First-principles data

[r²SCAN] Hf [P63/mmc], in shear on (10-10) along [-12-10], other stresses relaxed: distance between the Hf-Hf neighbours that the load stretches most (at 0% shear strain) = 3.194 Å, distance between the Hf-Hf neighbours that the load stretches most (at 1.4% shear strain) = 3.214 Å, distance between the Hf-Hf neighbours that the load stretches most (at 3.5% shear strain) = 3.246 Å, distance between the Hf-Hf neighbours that the load stretches most (at 7% shear strain) = 3.308 Å, distance between the Hf-Hf neighbours that the load stretches most (at 8.8% shear strain) = 3.343 Å, distance between the Hf-Hf neighbours that the load stretches most (at 10.5% shear strain) = 3.381 Å
[r²SCAN] amorphous multicomponent oxide with In, Ga and Zn cations in a mole ratio of 10:1:1, Zn atom (bonded to 4 O; 2.95 Å from the defect) at interstitial H (charge -1; as a hydroxyl; nearest metals In at 2.6 Å, In at 2.6 Å, In at 2.8 Å, In at 2.9 Å and Zn at 2.9 Å) (remark: not checked against measurements; a learned potential made the glass; metals trap two of the electrons, and in HSE06 such forms are almost never as stable as charge +1; includes a lasting rearrangement of the glass; without the cell's charged background, about 0.2 eV higher per unit of positive charge; with the core hole its sign may differ): initial-state Zn 1s binding-energy shift (relative to its element's mean in the defect-free film) = 0.26 eV, initial-state Zn 1s binding-energy shift (relative to the same atom without the defect) = 0.20 eV